interfacial In at coincident Mo(001)/TiN(001), area per solute 0.79 nm², supercell with 8:9 surface cells, rotation angle 45°, in-plane strains in TiN of -0.7% and -0.7% by GGA-PBEsol (remark: the same calculation in r2SCAN missed its lab check; an idealized interface, with no sites tried inside the TiN) → change in ideal work of separation per segregant atom, Rice-Wang thermodynamic model, segregant on the TiN fracture surface (negative if embrittling) 1.29 eV
silicon at the coincidence-lattice interface of rhodium (111) with the tantalum-terminated (0001) face of WC-type TaN, area per solute 1.00 nm², supercell with 16:13 surface cells, rotation angle 13.9°, in-plane strains in TaN of 1.5% and 1.5% by GGA-PBEsol (remark: the same calculation in r2SCAN missed its lab check; an idealized interface, with no sites tried inside the TaN; the conductor would break within itself first) → Rice-Wang change in work of separation per solute atom, solute on the Rh fracture surface (negative if embrittling) -0.61 eV